{"formula": "La2I3Br2", "sg": "P2_1/m", "xc": "r2SCAN+D4", "energy to give off solid I [eV per I atom]": 2.25}
{"formula": "TiIBr", "sg": "P3m1", "xc": "r2SCAN+D4", "remark": "the crystal is unstable", "energy to give off solid I [eV per I atom]": 1.35}
{"formula": "SeIBr", "sg": "Pna2_1", "xc": "r2SCAN+D4", "remark": "the crystal is unstable", "energy to give off solid I [eV per I atom]": -0.16}